α-cristobalite SiO2(101) with 4.9 OCH3 per nm², C atom (in CH3; bonded to 3 H, and to C of the surface) of reacted InMe3 (split into C2H6In (on O) and C2H6 (with CH3 from the slab, with no bond to the surface)), coverage 0.61 per nm² / r2SCAN on r2SCAN+rVV10 geometries (remark: other products may be lower) / ground-state QTAIM charge of C -0.05 e / Bader charge of C with the core hole (hole charge included) -1.13 e / gain in QTAIM electron population of the adsorbate due to the core hole (exaggerates the charge transfer) 0.63
La₂O₃(0001) (hexagonal phase, clean surface), C atom (bonded to H and 2 C, and to La of the surface) of intact adsorbed acetylacetone (enol), at a coverage of 0.83/nm² / r2SCAN on r2SCAN+rVV10 geometries (remark: at best metastable, as a reacted form is lower) / ground-state QTAIM charge of C -0.07 e
adsorbate-free Rh (111) facet, C atom (in C4CrO4; bonded to O and Cr) of reacted Cr(CO)6 (split into C4CrO4 (on Rh) and 2 × CO (on Rh)), at a coverage of 1.01/nm² / r2SCAN on r2SCAN+rVV10 geometries (remark: other products may be lower) / ground-state QTAIM charge of C 0.94 e / Bader charge of C with the core hole (hole charge included) 0.31 e / gain in QTAIM electron population of the adsorbate due to the core hole (exaggerates the charge transfer) 0.98
adsorbate-free Cu (111) facet, C atom (bonded to 3 H and N; one of 8 alike) of intact adsorbed Ge(NMe2)4, at a coverage of 1.14/nm² / r2SCAN on r2SCAN+rVV10 geometries (remark: the hole is probably overscreened in this small cell) / Bader charge of C with the core hole (hole charge included) -0.81 e / gain in QTAIM electron population of the adsorbate due to the core hole (exaggerates the charge transfer) 0.44
(0001) face of alpha-phase Al₂O₃, hydroxylated to 5.1 terminally bound and 5.1 bridge-bonded OH per nm², C atom (bonded to H and 2 C; one of 5 alike) of intact adsorbed aniline, at a coverage of 0.73/nm² / r2SCAN on r2SCAN+rVV10 geometries (remark: at best metastable, as a reacted form is lower; a bond of the surface opens) / ground-state QTAIM charge of C -0.11 e / Bader charge of C with the core hole (hole charge included) -1.23 e / gain in QTAIM electron population of the adsorbate due to the core hole (exaggerates the charge transfer) 0.09 / difference between the highest and lowest initial-state C 1s shifts of like atoms 0.18 eV
4H-SiC, (F_C–C_Si) defect complex, 4H polytype, charge -3, on the Si site with 4 C at 1.89 to 1.90 Å, atom: C with 3 Si at 1.76 to 1.77 Å, 2.4 Å from the defect / DFT-r2SCAN / C Bader charge q (ground state) -2.61 e / C Bader charge variation ΔQ with respect to the perfect lattice 0.12 e
an extra C atom in amorphous Ru80P20, in one cell, at the highest saddle of the easiest endless path, with nearby atoms Ru 1.87, Ru 1.88, Ru 2.03, Ru 2.05 Å away / DFT-r2SCAN (remark: a learned potential made the glass) / net Bader charge of the carbon atom -0.68 e / partial atomic volume Ω_C (rough estimate) 8.2 Å^3 / largest displacement of any host atom (here Ru) 0.53 Å
adsorbate-free Mo (110) facet, C atom (bonded to O and Co, and to 3 Mo of the surface; one of 2 alike) of intact adsorbed Co(CO)3(NO), at a coverage of 0.89/nm² / r2SCAN on r2SCAN+rVV10 geometries / ground-state QTAIM charge of C -0.01 e / Bader charge of C with the core hole (hole charge included) -0.60 e / gain in QTAIM electron population of the adsorbate due to the core hole (exaggerates the charge transfer) 1.05
adsorbate-free W (110) facet, C atom (in C5H13O2Si; bonded to 3 H and C) of reacted Si(nPr)(OMe)3 (split into C5H13O2Si (on W) and CH3O (on W)), at a coverage of 0.67/nm² / r2SCAN on r2SCAN+rVV10 geometries (remark: other products may be lower; the hole is probably overscreened in this small cell; a charge-transfer final state, so the main line may lie higher) / Bader charge of C with the core hole (hole charge included) -1.11 e / gain in QTAIM electron population of the adsorbate due to the core hole (exaggerates the charge transfer) 0.47
clean Cu₂O(111), C atom (bonded to H and 2 C; one of 5 alike) of intact adsorbed aniline, at a coverage of 0.81/nm² / r2SCAN on r2SCAN+rVV10 geometries (remark: another termination may be more stable; the surface is metastable, as it has a lower form; includes a rearrangement of the slab; less sure, as electrons probably drifted into a level that the hole pulls down) / Bader charge of C with the core hole (hole charge included) -1.24 e / gain in QTAIM electron population of the adsorbate due to the core hole (exaggerates the charge transfer) 0.28
adsorbate-free Ru (0001) facet, C atom (in C14H18Ru; bonded to 2 H and 2 C; one of 2 alike) of reacted Ru(EtCp)2 (rearranged), at a coverage of 0.99/nm² / r2SCAN on r2SCAN+rVV10 geometries (remark: other products may be lower) / ground-state QTAIM charge of C 0.09 e
Pt(111), with a quarter layer of O in fcc hollows (2×2), C atom (in C9H9O3Ru; bonded to 2 H, C and Ru; C-C 1.44 Å, C-Ru 2.21 Å) of the adsorbed product of the step Ru(dmbd)(CO)3 → C9H9O3Ru* + H* (Ru(dmbd)(CO)3 dissociates at a C-H bond of one of the diene's methyls; dmbd = 2,3-dimethylbutadiene), coverage 0.94 per nm² / r2SCAN on r2SCAN+rVV10 geometries (remark: the program warned about the relaxation's electronic state; the product may have lower forms) / ground-state QTAIM charge of C -0.15 e / Bader charge of C with the core hole (hole charge included) -1.18 e / gain in QTAIM electron population of the adsorbate due to the core hole (exaggerates the charge transfer) 0.78